crystal & symmetry & system & functional & result \\
\hline
AuAg3In & R3m & - & r2SCAN & lattice parameter along the a axis 3.007 Å; cell parameter along the c axis 35.53 Å; mass density 11.38 g/cc; mean NN distance 2.904 Å; closest atom–atom distance 2.872 Å \\
C6NbSc3Ta2 & - & film with its surfaces parallel to the (010) planes, about 14 Å thick ({11-20} on the underlying hexagonal axes) & PBEsol & lattice parameter along the a axis 5.493 Å; lattice parameter b 5.567 Å; mean NN distance 2.170 Å; geometric thickness (center to center of the outermost atoms) 12.66 Å \\
Hf2N6Nb3Ta & P3m1, no. 156 & Ti-for-Hf substitution (Ti_Hf) (site 1 of 2), 1 in 8 & r2SCAN & lattice parameter along the a axis 3.012 Å; cell parameter along the c axis 16.59 Å; average distance from the dopant site to its 6 nearest neighbors 2.201 Å; ΔV_atom/V_atom -0.719 % \\
BaBi3Pt & Pmn2_1, no. 31 & - & r2SCAN & lattice parameter along the a axis 7.096 Å; lattice parameter b 6.659 Å; cell parameter along the c axis 6.644 Å; mass density 10.15 g/cc; mean NN distance 2.879 Å; closest atom–atom distance 2.718 Å \\